First-principles data

Crystal & Symmetry & Theory & Direct absorption onset at α = 1 μm⁻¹ [eV] & Theoretical excess of the optical onset over the energy gap [eV] & Direct absorption onset at α = 10 μm⁻¹ [eV] & α_direct at λ = 589 nm [per μm] & Ideal solar cell efficiency η (thickness L = 0.5 μm, direct absorption) [%] \\
\hline
ZnNpO4 & Cmmm & r2SCAN shifted to the HSE06 gap & 3.92 & 0.81 & 4.00 & 0.00 & 0.5 \\